When a neutral O atom on N's site in clean GaN (10-10) facet (1.32 nm² cell) is calculated with rev-vdW-DF2//r2SCAN+rVV10 (remark: r2SCAN+rVV10 missed its lab check; the dopant has lost some of that site's bonds; the reference has a trapped carrier, so it depends on that one's depth), the E_seg(6→3), negative = favourable is -0.60 eV.